Q: What does r2SCAN+rVV10 give for the etch step (*O)SiF3 + HF(g) + NH3(g) → *OH + NH3(g) + SiF4(g) (HF breaking the last Si-O back bond, with NH3 as the proton's relay; once the site has reacted with 2 HF) on amorphous SiO2 surface with 1.4 free OH/nm² (four-coordinate Si site, Si-F = 1.56/1.57/1.58 Å and Si-O = 1.59 Å in the initial state, 1.59 Å bond dissociates, 1.45 nm² periodic cell) (remark: one patch of a glass that a learned potential made; one site of one small amorphous model; the saddle covers only a later part of the step; the surface is metastable, as it has a lower form)?
A: The zero-point correction to the activation barrier (from the start of the path) is -0.14 eV and the ΔZPE (separated reactants → TS) is 0.14 eV.

Q: What does r2SCAN+rVV10 give for the reaction CH3(g) + H* → CH4(g) (abstraction by a radical) at a surface Si atom on hydrogen-covered Si(001) with a (2×1) reconstruction (in-plane supercell area of 2.36 nm²)?
A: The ΔZPE‡ relative to the adsorbed pre-reaction complex is -0.01 eV, the ΔZPE (separated reactants → transition state) is 0.02 eV, the vibrational zero-point contribution to the adsorption energy ΔE_ads in the pre-reaction complex is 0.03 eV and the ZPE contribution to ΔE_rxn (separated products relative to separated reactants) is 0.19 eV.